Computed values

Task: estimate the PBEsol result for defective anatase TiO₂ (12 f.u. cell, 4 Ti → V, 1 Ti vacancy) (stress-free P1 cell, most stable atomic arrangement found, axes from the ideal anatase lattice (a ≤ b), evaluated for a single domain at 0 K with strain clamped) (remark: the same calculation in r2SCAN+rVV10 missed its lab check; the cell is polar, so this may be a frozen ferroelectric's response).
Answer: effective k value along a over ±1 MV/cm 69.1, change in a-axis polarization from 0 to 1 MV/cm for the field polarity with the smaller response 5.51 μC cm⁻², energy-storage density W at E = 1 MV/cm (E ∥ a, stiffer sense) 2.56 J/cm³, ΔPa at E = 1 MV/cm (softer polarity) 6.54 μC cm⁻² and stored energy density at 1 MV/cm along a (softer field polarity) 3.07 J/cm³

Q: What does HSE06 give for As on Si's site next to Ga on Si's site in α-quartz SiO2 (P3221) (charge +1, spin 1/2, about C1 symmetry, nucleus: O with 1 Si at 1.70 Å and 1 Ga at 1.94 Å, with the most spin) (remark: HSE06, which gave the structure, may spread the hole too far)?
A: The ¹⁷O principal hyperfine coupling constant (smallest in magnitude) is 77.3 MHz, the ¹⁷O A-tensor eigenvalue of intermediate magnitude is 78.9 MHz, the oxygen-17 hyperfine interaction tensor eigenvalue farthest from zero is -305 MHz and the A_iso^core(¹⁷O) is 107 MHz.

Task: estimate the ωB97M-V//ωB97X-D3(BJ) result for the reactant complex of the gas-phase ligand exchange W(CH3)2F4 + Al(CH3)3 → W(CH3)3F3 + Al(CH3)2F (singlet) (remark: not checked against measurements).
Answer: H_rel (298 K, separated reactants as zero) -54.7 kJ/mol

Task: estimate the r²SCAN result for the F_O-Sc_Mg associate in cubic MgO (Fm-3m, #225) (minimum-energy configuration at every charge state) (remark: the supercell may bias an open shell's anisotropy; not checked against measurements).
Answer: minimum dE_f/dε over defect orientations for biaxial tensile strain in the (001) plane, q = +1, EF at the VBM -137 meV/%, largest (most positive) strain derivative of the formation energy among defect orientations, (001) biaxial tension, charge state +1, Fermi level at the valence band maximum -90 meV/%, dE_f/dε for uniaxial stress ∥ [110] (ε > 0 in tension, q = +1, EF = E_VBM, min. over orientations) -65 meV/% and formation energy change per unit tensile strain under [110] uniaxial stress, highest value over orientations, q = +1, EF at the valence band maximum -43 meV/%

Task: estimate the r2SCAN+rVV10 result for the band of the Mo-F stretch of F bonded to Mo (mixed with the Al-O stretch of OH bonded to two Al; one mode per cell) at the reacting site before the step O-H* + (O)2MoF4* → (O)3MoF3* + HF (earlier: MoF6 binds at O-H and loses F as HF, then the grafted group loses F as HF to another O-H) on hydroxylated alpha-Al₂O₃ (0001) carrying 15.3 × 10¹⁴ bridging OH/cm² (supercell cross-section 1.4 nm²) (remark: less sure, as it couples to atoms that were held).
Answer: band composition (share of the assigned motion) 40 %

Q: What does ωB97M-V//ωB97X-D3(BJ) give for the gas-phase dissociation SeH(NEt2) → SeH + NEt2 (remark: not checked against measurements)?
A: The BDE(0 K) is 1.95 eV.

Q: What does PBEsol ΔSCF on r2SCAN geometries give for a Si atom (bonded to 4 O at 1.59 to 1.66 Å; 5.0 Å into the amorphous SiO2 from the electrode's outer plane) in a stack of a-SiO₂ with Pt(111) top and bottom electrodes (remark: atoms' shifts narrowly missed their lab check; one small model of the interface; the stack has a lower, rebuilt form; the oxide's binding energies are probably too high)?
A: The Fermi-level-referenced Si 2p binding energy (calibrated with one measured line) is 102.61 eV.

Task: estimate the PBEsol (partly with r2SCAN force constants) + T-matrix and Boltzmann transport result for the point defect W_Ge in zincblende Ge₀.₅Si₀.₅ (ordered host, 1×10²⁰ defects per cm³ in charge state -2, excluding free-carrier scattering) (remark: the same calculation in r2SCAN missed its lab check on dopants that give free carriers; from a small supercell, whose images affect the defect strongly; the real, disordered material conducts heat much less well).
Answer: kL (T = 200 K) 52.4 W/m·K, kL (T = 400 K) 30.8 W/m·K and kL (T = 600 K) 22.9 W/m·K

Task: estimate the ωB97X-D3(BJ) result for the product adduct in the gas-phase ligand-exchange reaction of PtCl₂(CO)₂ with Ga(CH₃)₃ to give Pt(CH₃)Cl(CO)₂ and Ga(CH₃)₂Cl (S = 0).
Answer: r(Ga–Cl) for the bond made in the reaction 2.24 Å and Mayer bond order for the gallium–chlorine bond established in the course of the reaction 0.81

Q: What does HSE06 on r2SCAN geometries give for the 108 O atoms in a-In-Ga-O (cation ratio In:Ga = 1:5) (defect-free, melt-quenched sample 5) (remark: such values missed their lab check; a learned potential made the glass)?
A: The site-averaged absolute value of C_Q for ¹⁷O (all O sites) is 5.03 MHz, the site-averaged magnitude of the ¹⁷O NMR quadrupolar coupling C_Q (3 sites with 2 metal atoms in the first coordination shell) is 5.31 MHz, the site-averaged magnitude of the ¹⁷O NMR quadrupolar coupling C_Q (92 sites with 3 metal atoms in the first coordination shell) is 5.31 MHz and the site-averaged magnitude of the ¹⁷O NMR quadrupolar coupling C_Q (13 sites with 4 metal atoms in the first coordination shell) is 3.01 MHz.

Q: What does r2SCAN on HSE06 geometries give for the point defect Sc_Hf in monoclinic HfO₂ (P2₁/c, #14) (charge +1, spin 1, about C1 symmetry, nucleus: O with 1 Sc at 2.16 Å and 2 Hf at 2.16 to 2.23 Å, with the most spin) (remark: a lower, rearranged state exists)?
A: The eQV_zz/h at the ¹⁷O nucleus is -12.4 MHz and the Voronoi spin population of the atom is 0.708 electrons.

Q: What does HISS give for O interstitial near the amorphous HfO₂/amorphous InGa₃Zn₂O₈ interface (1.1 Å past interface 1 into the amorphous InGa₃Zn₂O₈, for q = +2 bound to 1 Hf + 1 O, for q = -2 bound to 1 Ga + 1 Hf + 1 In) (remark: one site in one model; the same calculation in HSE06 missed its lab check)?
A: The U_eff (q = +1) is -0.22 eV.

Task: estimate the r2SCAN+rVV10 result for a 6-layer stack of MoS2 in AbA BcB AbA BcB CaC BcB stacking (sites lettered from the bottom, anions in capitals).
Answer: Δz between the facing atomic planes of layers 1 and 2 (bottom layer = 1) 3.103 Å, Δz between the facing atomic planes of layers 2 and 3 (bottom layer = 1) 3.094 Å, Δz between the facing atomic planes of layers 3 and 4 (bottom layer = 1) 3.093 Å, Δz between the facing atomic planes of layers 4 and 5 (bottom layer = 1) 3.094 Å and Δz between the facing atomic planes of layers 5 and 6 (bottom layer = 1) 3.104 Å

Task: estimate the r2SCAN on rescaled PBEsol geometries result for a freestanding 2.11-nm-diameter nanowire oriented along the [100] direction of cubic AlCo (Pm-3m, #221) (88 atoms per unit cell, composition Al₄₄Co₄₄, T = 300 K, transport along the wire axis) (remark: not checked against measurements; another spin state competes).
Answer: conductance in the ballistic limit (Fermi energy shifted by -0.2 eV) 22.9 G₀, conductance in the ballistic limit (Fermi energy shifted by -0.1 eV) 22.3 G₀, conductance in the ballistic limit (Fermi energy shifted by +0.1 eV) 23.2 G₀ and conductance in the ballistic limit (Fermi energy shifted by +0.2 eV) 23.7 G₀

Task: estimate the HSE06 result for the N_O-Y_Zr associate in monoclinic O₂Zr (P2₁/c, #14) (S = 1/2 center of charge -1 and roughly C1 symmetry, on the O site coordinated by 4 Zr at 2.21 Å on average) (remark: this charge is never the stable one).
Answer: total spin-up minus spin-down population of the N atoms 0.82 electrons, total spin-up minus spin-down population of the O atoms 0.16 electrons, total spin-up minus spin-down population of the Y atoms 0.03 electrons and total spin-up minus spin-down population of the Zr atoms -0.02 electrons

Task: estimate the LAK on r2SCAN geometries result for a Zn atom (bonded to 4 O; 3.85 Å from the defect) at interstitial H (charge -1; as a hydroxyl; nearest metals Zn at 2.4 Å, Ga at 2.4 Å, Zn at 2.4 Å, Zn at 2.6 Å and Ga at 3.2 Å) in a-Ga-Zn-O (cation ratio Ga:Zn = 1:1) (remark: such values missed their lab check; a learned potential made the glass; metals trap two of the electrons; includes a lasting rearrangement of the glass; the sign means little, as η is near 1).
Answer: ⁶⁷Zn quadrupolar coupling constant C_Q -20.9 MHz

Q: What does one-shot HSE06 on r2SCAN+rVV10 orbitals and geometries give for a free-standing (110) film of 10 cation layers cut from zinc blende (F-43m) GaN (hkl for a 4.5 × 4.5 × 4.5 Å cell, 2×2 in-plane cell, +6 H₂O per face per 57 Å²) (remark: this method missed its lab check; some molecules are loosely bound and turn easily; sensitive to the arrangement of H; the k-mesh can miss a band edge)?
A: The ionization energy from the bulk VBM averaged over both surfaces is 5.75 eV.

Task: estimate the PBEsol ΔSCF on r2SCAN+rVV10 geometries result for a surface Y atom (bonded to 5 O, and to S of the adsorbate; 1.4 Å below the adsorbate-free surface's top heavy atom; one of 3 alike) beside reacted EtSH (split into C2H5S (on Y) and H (on O)) on Y₂O₃(111) (bixbyite, fluorinated, bridging F at 3.1 nm⁻²) (adsorption density 0.52 nm⁻²) (remark: its lab check passed, but had no case like this; other products may be lower; less sure for a transition metal in a compound).
Answer: Y 3d5/2 core-level shift with respect to the substrate line 0.32 eV

Q: What does HSE06 give for V_O near the interface of an amorphous Al₂O₃ layer on bixbyite In₂O₃(001) (2.5 Å into bixbyite In₂O₃ from interface 2, site bonded to 4 In) (remark: one site in one model; this method missed its lab check)?
A: The isotropic In-115 hyperfine coupling constant of the atom with the largest spin density, charge state +1 is 1052.7 MHz.

Q: What does LAK ΔSCF on r2SCAN geometries give for an added Al atom (bonded to 5 O at 1.78 to 1.97 Å; 2.4 Å into the monoclinic ZrO2(010) from the electrode's outer plane) at Al on N's site (2.4 Å into the monoclinic ZrO2(010) from the electrode's outer plane) in a stack of TiN(001)/ZrO₂(010)/TiN(001) heterostructure with ZrO₂ in the monoclinic phase (remark: atoms' shifts narrowly missed their lab check; one small model of the interface; the stack has a lower, rebuilt form; includes a wider rearrangement of the stack; atoms move off their sites; the stack's own moments are left out; the oxide's binding energies are probably too high)?
A: The Fermi-level-referenced Al 2p binding energy (calibrated with one measured line) is 75.37 eV.

Q: What does ωB97M-V/C-PCM//B3LYP-D4 give for Si-Br bond breaking on halogen-etched silicon with H2O as the attacking species (Si(SiH₃)₃-Br cluster, aq.) (no extra explicit H2O, [etchant] = 1 M, direct route, no adduct) (remark: this method missed its lab check; the change with temperature is unreliable; rough, as its top isn't a saddle)?
A: The lg(k/s⁻¹) per bond from Eyring theory in pure H2O at 80 °C is -1.7 and the lg(k/s⁻¹) per bond from Eyring theory in pure H2O at 160 °C is 0.3.

Q: What does HSE06 on r2SCAN geometries give for an O atom (bonded to 4 Zn at 1.92 to 2.11 Å) in a-In-Zn-O (cation ratio In:Zn = 1:5) (defect-free, melt-quenched sample 5) (remark: such values missed their lab check; a learned potential made the glass)?
A: The ¹⁷O QCC (C_Q) is -2.38 MHz.

Task: estimate the optB88-vdW//rev-vdW-DF2 result for the reaction Co(CH₂CHCH₂)(CO)₃* → Co(CH₂CHCH)(CO)₃* + H* on Si-terminated CoSi₂(111) precovered with 2.7 N(CH₃)₂ per nm² (cell cross-section 1.49 nm^2) (remark: the same calculation in rev-vdW-DF2 missed its lab check on clean surfaces' barriers).
Answer: forward barrier Ea,fwd, referenced to the adsorbed reactant 0.45 eV

Task: estimate the harmonic transition-state theory on r2SCAN+rVV10//rev-vdW-DF2 result for the reaction Ti(CH3)(NH3)Cp2* → Ti(NH3)Cp2* + CH3* on N/Ti-terminated TiN(100) (remark: the same calculation in rev-vdW-DF2 missed its lab check on barriers; only an estimate, as no saddle converged).
Answer: lg(k_fwd/s⁻¹) at 200 °C 7.4, lg(k_fwd/s⁻¹) at 300 °C 8.4, lg(k_fwd/s⁻¹) at 400 °C 9.1 and log10 of the reverse rate constant in s⁻¹ at 300 °C, per site at unit coverages 5.6

Q: What does r²SCAN give for Pt diffusion by exchange with a vacancy in cubic CZr (Fm-3m, #225) (substitutional on the Zr site, paired with V_Zr)?
A: The Bader charge of Pt in the lowest-energy configuration is -0.36 e, the Pt magnetic moment in the lowest-energy configuration is 0 Bohr magnetons, the ΔV_rel (ground state) is -7.5 Å3 and the shortest Pt-C distance in the lowest-energy state is 2.23 Å.

Task: estimate the HSE06 + one-dimensional multiphonon theory result for the C_Si-F_C associate in 4H-CSi (h site of Si, k site of C, net magnetization 0 μB in the +3 charge state and 1 μB in the +2 charge state, +3 charge state in a metastable structure) (remark: from an extrapolated curve; other routes probably dominate; such values missed their lab check badly, and real capture can be far faster).
Answer: σn (direct multiphonon, 300 K, q = +3) 1.9e-24 cm², σn (direct multiphonon, 150 K, q = +3) 2.5e-24 cm², σn (direct multiphonon, 450 K, q = +3) 3.3e-24 cm², electron capture coefficient Cn at room temperature by direct multiphonon capture, initial charge state +3 3.7e-17 cm³/s and apparent activation energy for thermally activated electron capture, from σn(T) near 300 K, capture at charge +3 0.01 eV

Q: What does r2SCAN+rVV10 give for the band of the rock of NH2 bonded to Si (3 modes per cell) at the reacting site after the step N-H* + MoO2Cl2 → N-MoO2Cl* + HCl on silicon (100)-(2×1) surface with one NH₂ group and one hydrogen atom per dimer and the groups lined up on one side of the row (supercell cross-section 1.2 nm²) (remark: the product may have lower forms)?
A: The intensity-weighted band center in the harmonic approximation is 848 cm^-1 and the harmonic wavenumber after deuteration (H → D) is 648 cm^-1.

Task: estimate the HSE06 on r2SCAN geometries result for a Ga atom (bonded to 5 O at 1.86 to 2.17 Å) in a-In-Ga-O (cation ratio In:Ga = 3:1) (defect-free, melt-quenched sample 8) (remark: such values missed their lab check; a learned potential made the glass).
Answer: ⁷¹Ga QCC (C_Q) 18.5 MHz

Task: estimate the G0W0@ωB97X-D3(BJ)//ωB97X-D3(BJ) result for gaseous Ge(OMe)4 (name: tetramethoxygermane).
Answer: IE of occupied level 1, numbered from the top with degenerate levels merged 10.9 eV, IE of occupied level 2, numbered from the top with degenerate levels merged 11.6 eV, IE of occupied level 3, numbered from the top with degenerate levels merged 12.1 eV, IE of occupied level 4, numbered from the top with degenerate levels merged 12.7 eV, IE of occupied level 5, numbered from the top with degenerate levels merged 15.0 eV and IE of occupied level 6, numbered from the top with degenerate levels merged 15.0 eV

Q: What does r2SCAN on HSE06 geometries give for the Ti_Al-Hᵢ associate in 2H-AlN (charge +1, spin 1/2, about Cs symmetry, nucleus: Al with 4 N at 1.89 to 1.90 Å, 3.2 Å from the atom with the most spin, mean of 2 alike) (remark: this charge is never the stable one)?
A: The ²⁷Al nuclear quadrupole coupling constant (NQCC) is 1.39 MHz and the Voronoi spin population of the atom is 0.004 electrons.

Task: estimate the RPBE//rev-vdW-DF2 result for the decomposition of Al(C₂H₅)₃* to Al(C₂H₅)₂* + C₂H₅* on acac-covered Al/Ni-terminated NiAl(110) at 2.4 acac/nm² (1.64 nm² cell, acac: acetylacetonate) (remark: it binds differently on the clean surface; the clean surface's cell may differ in width).
Answer: coverage-induced shift of the transition-state energy from its clean-surface value, both relative to the gas phase 2.31 eV

Task: estimate the HISS result for an O vacancy with added NH near the interface of Al2SiO5 on GaN(0001) (0.8 Å deep in a-Al₂SiO₅ on Ga-face GaN (0001), interface 1) (remark: one site in one model; a lower structure may be missing; not checked against measurements).
Answer: Eb (positive if bound) relative to an isolated NH radical at fixed charge +2 2.83 eV, ΔEb (positive if bound) relative to a free NH radical for EF = E_VBM(GaN) 2.83 eV and E_bind (gas-phase NH radical reference, >0 = bound), EF at midgap of GaN 3.90 eV